First-principles data

RhZn5 (Immm, #71) by r²SCAN → plasma energy ħω_p 5.25 eV, rms Fermi velocity ⟨v_F²⟩^(1/2) 8.65 ×10⁵ m/s, product of electrical resistivity ρ and carrier mean free path λ 16.0 ×10⁻¹⁶ Ω m², lowest free-carrier plasma energy 4.02 eV, maximum Drude plasma frequency 6.39 eV, resistivity scaling figure of merit ρλ for the best axis 11.1 ×10⁻¹⁶ Ω m²
Ca2Cu4Al5 (Fmmm) by r²SCAN → plasma energy ħω_p 4.03 eV, rms Fermi velocity ⟨v_F²⟩^(1/2) 6.18 ×10⁵ m/s, product of electrical resistivity ρ and carrier mean free path λ 20.1 ×10⁻¹⁶ Ω m², lowest free-carrier plasma energy 3.32 eV, maximum Drude plasma frequency 4.37 eV, resistivity scaling figure of merit ρλ for the best axis 17.5 ×10⁻¹⁶ Ω m²
Ba6MgAl2 (Immm) by r²SCAN → plasma energy ħω_p 1.32 eV, rms Fermi velocity ⟨v_F²⟩^(1/2) 2.14 ×10⁵ m/s, product of electrical resistivity ρ and carrier mean free path λ 65.0 ×10⁻¹⁶ Ω m², lowest free-carrier plasma energy 1.11 eV, maximum Drude plasma frequency 1.48 eV, resistivity scaling figure of merit ρλ for the best axis 52.8 ×10⁻¹⁶ Ω m²
Y6TeSe5 (C2/m, #12) by r²SCAN+rVV10 → plasma energy ħω_p 3.91 eV, rms Fermi velocity ⟨v_F²⟩^(1/2) 5.86 ×10⁵ m/s, product of electrical resistivity ρ and carrier mean free path λ 20.1 ×10⁻¹⁶ Ω m², lowest free-carrier plasma energy 3.04 eV, maximum Drude plasma frequency 4.38 eV, resistivity scaling figure of merit ρλ for the best axis 16.5 ×10⁻¹⁶ Ω m²
CaPt4P2 (P42/mnm, #136) by r²SCAN → plasma energy ħω_p 3.60 eV, rms Fermi velocity ⟨v_F²⟩^(1/2) 4.77 ×10⁵ m/s, product of electrical resistivity ρ and carrier mean free path λ 19.9 ×10⁻¹⁶ Ω m², lowest free-carrier plasma energy 3.53 eV, maximum Drude plasma frequency 3.72 eV, resistivity scaling figure of merit ρλ for the best axis 17.5 ×10⁻¹⁶ Ω m²
Hf2NbGe6 (C222, #21) by r²SCAN → plasma energy ħω_p 4.52 eV, rms Fermi velocity ⟨v_F²⟩^(1/2) 7.02 ×10⁵ m/s, product of electrical resistivity ρ and carrier mean free path λ 17.8 ×10⁻¹⁶ Ω m², lowest free-carrier plasma energy 4.28 eV, maximum Drude plasma frequency 4.66 eV, resistivity scaling figure of merit ρλ for the best axis 16.4 ×10⁻¹⁶ Ω m²
Y3CF3 (R-3, #148) by r²SCAN → plasma energy ħω_p 1.98 eV, rms Fermi velocity ⟨v_F²⟩^(1/2) 2.28 ×10⁵ m/s, product of electrical resistivity ρ and carrier mean free path λ 31.8 ×10⁻¹⁶ Ω m², lowest free-carrier plasma energy 1.26 eV, maximum Drude plasma frequency 2.25 eV, resistivity scaling figure of merit ρλ for the best axis 25.2 ×10⁻¹⁶ Ω m²
Ti8Ir2Ga (C2/m) by r²SCAN → plasma energy ħω_p 1.51 eV, rms Fermi velocity ⟨v_F²⟩^(1/2) 1.42 ×10⁵ m/s, product of electrical resistivity ρ and carrier mean free path λ 33.9 ×10⁻¹⁶ Ω m², lowest free-carrier plasma energy 1.23 eV, maximum Drude plasma frequency 1.76 eV, resistivity scaling figure of merit ρλ for the best axis 26.1 ×10⁻¹⁶ Ω m²
Rb2Cu3PaCl12 (C2/m, #12) by r²SCAN+U+rVV10 → plasma energy ħω_p 0.62 eV, rms Fermi velocity ⟨v_F²⟩^(1/2) 2.45 ×10⁵ m/s, product of electrical resistivity ρ and carrier mean free path λ 357 ×10⁻¹⁶ Ω m², lowest free-carrier plasma energy 0.04 eV, maximum Drude plasma frequency 1.07 eV, resistivity scaling figure of merit ρλ for the best axis 124 ×10⁻¹⁶ Ω m²
Mg3In12Bi (P4/mmm, #123) by r²SCAN → plasma energy ħω_p 6.88 eV, rms Fermi velocity ⟨v_F²⟩^(1/2) 10.6 ×10⁵ m/s, product of electrical resistivity ρ and carrier mean free path λ 11.7 ×10⁻¹⁶ Ω m², lowest free-carrier plasma energy 6.06 eV, maximum Drude plasma frequency 7.25 eV, resistivity scaling figure of merit ρλ for the best axis 10.7 ×10⁻¹⁶ Ω m²
Mn6Co5Ga (Cmmm, #65) by r²SCAN → plasma energy ħω_p 3.27 eV, rms Fermi velocity ⟨v_F²⟩^(1/2) 3.70 ×10⁵ m/s, product of electrical resistivity ρ and carrier mean free path λ 19.6 ×10⁻¹⁶ Ω m², lowest free-carrier plasma energy 3.04 eV, maximum Drude plasma frequency 3.46 eV, resistivity scaling figure of merit ρλ for the best axis 16.8 ×10⁻¹⁶ Ω m²
Sr2LaSi6 (P6/mmm, #191) by r²SCAN → plasma energy ħω_p 4.91 eV, rms Fermi velocity ⟨v_F²⟩^(1/2) 6.32 ×10⁵ m/s, product of electrical resistivity ρ and carrier mean free path λ 13.6 ×10⁻¹⁶ Ω m², lowest free-carrier plasma energy 3.11 eV, maximum Drude plasma frequency 5.60 eV, resistivity scaling figure of merit ρλ for the best axis 10.6 ×10⁻¹⁶ Ω m²
Ba2AgZn3Bi4 (P-4m2, #115) by r²SCAN+rVV10 → plasma energy ħω_p 4.56 eV, rms Fermi velocity ⟨v_F²⟩^(1/2) 8.64 ×10⁵ m/s, product of electrical resistivity ρ and carrier mean free path λ 24.3 ×10⁻¹⁶ Ω m², lowest free-carrier plasma energy 1.01 eV, maximum Drude plasma frequency 5.54 eV, resistivity scaling figure of merit ρλ for the best axis 16.6 ×10⁻¹⁶ Ω m²
Ni3IrGa (P21/c) by r²SCAN → plasma energy ħω_p 3.19 eV, rms Fermi velocity ⟨v_F²⟩^(1/2) 2.43 ×10⁵ m/s, product of electrical resistivity ρ and carrier mean free path λ 14.1 ×10⁻¹⁶ Ω m², lowest free-carrier plasma energy 2.87 eV, maximum Drude plasma frequency 3.54 eV, resistivity scaling figure of merit ρλ for the best axis 12.4 ×10⁻¹⁶ Ω m²
Sc5Pd4Si6 (Immm, #71) by r²SCAN → plasma energy ħω_p 2.19 eV, rms Fermi velocity ⟨v_F²⟩^(1/2) 3.13 ×10⁵ m/s, product of electrical resistivity ρ and carrier mean free path λ 37.0 ×10⁻¹⁶ Ω m², lowest free-carrier plasma energy 1.56 eV, maximum Drude plasma frequency 2.89 eV, resistivity scaling figure of merit ρλ for the best axis 23.9 ×10⁻¹⁶ Ω m²
YPd2Cu2Ag (Imm2, #44) by r²SCAN → plasma energy ħω_p 4.15 eV, rms Fermi velocity ⟨v_F²⟩^(1/2) 6.39 ×10⁵ m/s, product of electrical resistivity ρ and carrier mean free path λ 19.1 ×10⁻¹⁶ Ω m², lowest free-carrier plasma energy 3.70 eV, maximum Drude plasma frequency 4.42 eV, resistivity scaling figure of merit ρλ for the best axis 17.2 ×10⁻¹⁶ Ω m²
MgVRh (P4/nmm, #129) by r²SCAN → plasma energy ħω_p 2.57 eV, rms Fermi velocity ⟨v_F²⟩^(1/2) 2.95 ×10⁵ m/s, product of electrical resistivity ρ and carrier mean free path λ 26.7 ×10⁻¹⁶ Ω m², lowest free-carrier plasma energy 1.12 eV, maximum Drude plasma frequency 3.05 eV, resistivity scaling figure of merit ρλ for the best axis 19.2 ×10⁻¹⁶ Ω m²
Sr2Pd2Al (C2/c) by r²SCAN → plasma energy ħω_p 2.52 eV, rms Fermi velocity ⟨v_F²⟩^(1/2) 4.93 ×10⁵ m/s, product of electrical resistivity ρ and carrier mean free path λ 40.8 ×10⁻¹⁶ Ω m², lowest free-carrier plasma energy 1.98 eV, maximum Drude plasma frequency 3.32 eV, resistivity scaling figure of merit ρλ for the best axis 25.2 ×10⁻¹⁶ Ω m²
TiNi10B3 (Fm-3m, #225) by r²SCAN → plasma energy ħω_p 2.72 eV, rms Fermi velocity ⟨v_F²⟩^(1/2) 2.38 ×10⁵ m/s, product of electrical resistivity ρ and carrier mean free path λ 17.5 ×10⁻¹⁶ Ω m²
La3PtAl3Ge2 (P-62m, #189) by r²SCAN → plasma energy ħω_p 2.72 eV, rms Fermi velocity ⟨v_F²⟩^(1/2) 3.47 ×10⁵ m/s, product of electrical resistivity ρ and carrier mean free path λ 25.2 ×10⁻¹⁶ Ω m², lowest free-carrier plasma energy 2.61 eV, maximum Drude plasma frequency 2.77 eV, resistivity scaling figure of merit ρλ for the best axis 24.6 ×10⁻¹⁶ Ω m²
In4SbSe3 (I4/mmm) by r²SCAN+rVV10 → plasma energy ħω_p 5.35 eV, rms Fermi velocity ⟨v_F²⟩^(1/2) 9.15 ×10⁵ m/s, product of electrical resistivity ρ and carrier mean free path λ 16.4 ×10⁻¹⁶ Ω m², lowest free-carrier plasma energy 5.09 eV, maximum Drude plasma frequency 5.47 eV, resistivity scaling figure of merit ρλ for the best axis 15.3 ×10⁻¹⁶ Ω m²
V3Co2Ga2 (R-3m, #166) by r²SCAN → plasma energy ħω_p 2.31 eV, rms Fermi velocity ⟨v_F²⟩^(1/2) 2.10 ×10⁵ m/s, product of electrical resistivity ρ and carrier mean free path λ 20.4 ×10⁻¹⁶ Ω m², lowest free-carrier plasma energy 1.70 eV, maximum Drude plasma frequency 2.55 eV, resistivity scaling figure of merit ρλ for the best axis 16.6 ×10⁻¹⁶ Ω m²
Y2MnSi2 (C2/m) by r²SCAN → plasma energy ħω_p 0.70 eV, rms Fermi velocity ⟨v_F²⟩^(1/2) 1.89 ×10⁵ m/s, product of electrical resistivity ρ and carrier mean free path λ 219 ×10⁻¹⁶ Ω m², lowest free-carrier plasma energy 0.55 eV, maximum Drude plasma frequency 0.91 eV, resistivity scaling figure of merit ρλ for the best axis 131 ×10⁻¹⁶ Ω m²
La2Ni3RhP4 (P-4m2) by r²SCAN → plasma energy ħω_p 2.96 eV, rms Fermi velocity ⟨v_F²⟩^(1/2) 4.08 ×10⁵ m/s, product of electrical resistivity ρ and carrier mean free path λ 26.8 ×10⁻¹⁶ Ω m², lowest free-carrier plasma energy 2.43 eV, maximum Drude plasma frequency 3.19 eV, resistivity scaling figure of merit ρλ for the best axis 22.5 ×10⁻¹⁶ Ω m²